[r2SCAN-D4//ωB97X-D3(BJ)] the gas-phase dissociative ionization e⁻ + WOBr2 → WBr2 + O⁺ + 2 e⁻ (remark: not checked against measurements; a ground state's spin is unsure): thermodynamic threshold energy at 0 K = 21.51 eV
[r2SCAN-D4//ωB97X-D3(BJ)] gas-phase dissociative ionization e⁻ + InMe2(CH2tBu) → InMe2 + CH2tBu⁺ (rearranged) + 2 e⁻ (remark: not checked against measurements): thermodynamic threshold energy at 0 K = 8.78 eV
[CCSD(T)//ωB97X-D3(BJ)] gas-phase ion-pair formation e⁻ + GeMe(OH)2 → GeMe(OH)⁺ + OH⁻ + e⁻ (remark: not checked against measurements): thermodynamic threshold energy at 0 K = 9.50 eV
[CCSD(T)//ωB97X-D3(BJ)] the gas-phase ion-pair formation e⁻ + Ru(N2) → Ru⁻ + N2⁺ + e⁻ (remark: not checked against measurements; an atom's spin-orbit lowering may be too small): thermodynamic threshold energy at 0 K = 14.97 eV
[PBE0-D3(BJ)//ωB97X-D3(BJ)] the gas-phase dissociative ionization e⁻ + NEt2 → CH3CH2NCH2 + CH3⁺ + 2 e⁻, parent molecule: diethylaminyl radical (remark: not checked against measurements): thermodynamic threshold energy at 0 K = 11.17 eV
[CCSD(T)//ωB97X-D3(BJ)] dissociative (e,2e) reaction of gas-phase SOF2 leading to neutral SOF and the F⁺ ion (remark: not checked against measurements): thermodynamic threshold energy at 0 K = 21.31 eV
[r2SCAN-D4//ωB97X-D3(BJ)] Au⁻ formation from gaseous Au(CO) by electron attachment with loss of neutral CO (remark: not checked against measurements): thermodynamic threshold energy at 0 K = -1.17 eV
[B2GP-PLYP-D3(BJ)//ωB97X-D3(BJ)] GaCl2⁻ + AsH3⁺ ion-pair channel of gas-phase GaCl2(AsH3) under electron impact (remark: not checked against measurements): thermodynamic threshold energy at 0 K = 7.03 eV
[B2GP-PLYP-D3(BJ)//ωB97X-D3(BJ)] gas-phase dissociative electron attachment e⁻ + RuCp(SiH3)(CO)2 → RuCp(CO)2 + SiH3⁻ (remark: not checked against measurements): thermodynamic threshold energy at 0 K = 2.11 eV
[PBE0-D3(BJ)//ωB97X-D3(BJ)] dissociative electron capture by gaseous SOF2 to give SOF + F⁻ (remark: not checked against measurements): thermodynamic threshold energy at 0 K = 0.65 eV
[r2SCAN-D4//ωB97X-D3(BJ)] electron ionization of gaseous Sc(NH2)3 with neutral loss of Sc(NH2)2 to leave NH2⁺ and 2 free electrons (remark: not checked against measurements): thermodynamic threshold energy at 0 K = 15.30 eV
[r2SCAN-D4//ωB97X-D3(BJ)] CF2⁻ + CFBr fragmentation channel in DEA to gaseous C2F3Br, parent molecule: bromotrifluoroethylene (remark: not checked against measurements): thermodynamic threshold energy at 0 K = 3.30 eV
[PBE0-D3(BJ)//ωB97X-D3(BJ)] gas-phase ion-pair formation e⁻ + Hf(tBu)(OMe)3 → Hf(OMe)3⁺ + tBu⁻ + e⁻ (remark: not checked against measurements): thermodynamic threshold energy at 0 K = 8.95 eV
[CCSD(T)//ωB97X-D3(BJ)] gas-phase dissociative electron attachment e⁻ + ZnCl(OMe) → ZnCl + OCH3⁻ (remark: not checked against measurements): thermodynamic threshold energy at 0 K = 2.14 eV
[B2GP-PLYP-D3(BJ)//ωB97X-D3(BJ)] IrCl⁻ + CO⁺ ion-pair channel of gas-phase IrCl(CO) under electron impact (remark: not checked against measurements; a ground state's spin is unsure): thermodynamic threshold energy at 0 K = 14.88 eV
[ωB97M-V//ωB97X-D3(BJ)] the gas-phase dissociative electron attachment e⁻ + Ga(NCO) → Ga + NCO⁻ (remark: not checked against measurements): thermodynamic threshold energy at 0 K = 1.11 eV
[r2SCAN-D4//ωB97X-D3(BJ)] gas-phase dissociative electron attachment e⁻ + Mo(O)EtCl → MoEtCl + O⁻ (remark: not checked against measurements; a ground state's spin is unsure): thermodynamic threshold energy at 0 K = 4.83 eV
[PBE0-D3(BJ)//ωB97X-D3(BJ)] gas-phase ion-pair formation e⁻ + BMe2(OSiH3) → BMe2⁺ + SiH3O⁻ + e⁻ (remark: not checked against measurements): thermodynamic threshold energy at 0 K = 9.22 eV
[r2SCAN-D4//ωB97X-D3(BJ)] dissociative electron capture by gaseous GeH(NH2) to give Ge(NH2)⁻ and atomic hydrogen (remark: not checked against measurements): thermodynamic threshold energy at 0 K = 2.51 eV
[r2SCAN-D4//ωB97X-D3(BJ)] gas-phase dissociative ionization e⁻ + SnCl4(NMe3) → SnCl3(NMe3)⁺ + Cl + 2 e⁻ (remark: not checked against measurements): thermodynamic threshold energy at 0 K = 9.92 eV
[B2GP-PLYP-D3(BJ)//ωB97X-D3(BJ)] gas-phase dissociative ionization e⁻ + InMe2(NEtMe) → InMe2 + NEtMe⁺ (rearranged) + 2 e⁻ (remark: not checked against measurements): thermodynamic threshold energy at 0 K = 7.88 eV
[r2SCAN-D4//ωB97X-D3(BJ)] gas-phase dissociative ionization e⁻ + GaH(OiPr) → Ga(OiPr)⁺ + H + 2 e⁻ (remark: not checked against measurements): thermodynamic threshold energy at 0 K = 9.81 eV
[PBE0-D3(BJ)//ωB97X-D3(BJ)] gas-phase dissociative electron attachment e⁻ + Ge(OEt)3 → Ge(OEt)2⁻ + OEt (remark: not checked against measurements; a structure keeps a stray imaginary mode): thermodynamic threshold energy at 0 K = 1.08 eV
[CCSD(T)//ωB97X-D3(BJ)] reaction MnOBr2(g) + e⁻ → MnBr2⁺(g) + O⁻(g) + e⁻ (remark: not checked against measurements; some of this molecule's thresholds have a large triples correction; spin-contaminated): thermodynamic threshold energy at 0 K = 11.42 eV